Simulation summary

zinc-blende indium monophosphide, titanium substituting for indium (Ti_In), 1 of 16 replaced
functional: GGA-PBEsol
total spin magnetic moment of the cell: 0.926 Bohr magnetons
largest single-site spin moment (m_max): 0.638 Bohr magnetons

Gd2Mo3O12 (P-421m), V substituting for Mo (site 1 of 2), 1 in 6
functional: GGA-PBEsol
total spin magnetic moment of the cell: 27 Bohr magnetons
largest single-site spin moment (m_max): 6.849 Bohr magnetons

Ca₂Ga₂O₅ (Ima2, #46), cobalt substituting for gallium (Co_Ga) (4-fold site), dopant: Co, 25%
functional: PBEsol+U
total spin magnetic moment of the cell: 4 Bohr magnetons
largest single-site spin moment (m_max): 2.968 Bohr magnetons

corundum-type V2O3 (R-3c), C substituting for O, 1 in 24
functional: HSE06 hybrid DFT
total spin magnetic moment of the cell: 30 Bohr magnetons
largest single-site spin moment (m_max): 1.655 Bohr magnetons

HfBr2I2 (P-1), Te substituting for I, 1 in 12
functional: rVV10
total spin magnetic moment of the cell: 1 Bohr magnetons
largest single-site spin moment (m_max): 0.442 Bohr magnetons

SrPuO4 (R-3m), S substituting for O (4-fold site), 1 in 16
functional: HSE06 hybrid DFT
total spin magnetic moment of the cell: 8 Bohr magnetons

Ag3PSe4 (Pmn21), Bi substituting for Se (site 1 of 3), 1 in 16
functional: GGA-PBEsol
remark: doubtful: the moment doesn't fit the electron count, so bands are partly filled on this k-mesh
total spin magnetic moment of the cell: 0.851 Bohr magnetons
largest single-site spin moment (m_max): 0.169 Bohr magnetons

Mg₃Cd₂Zn₃S₈ (Pm, #6), gallium substituting for magnesium (Ga_Mg) (site 3 of 3), 1 of 6 replaced
functional: GGA-PBEsol
remark: doubtful: the moment doesn't fit the electron count, so bands are partly filled on this k-mesh
total spin magnetic moment of the cell: 0.556 Bohr magnetons
largest single-site spin moment (m_max): 0.125 Bohr magnetons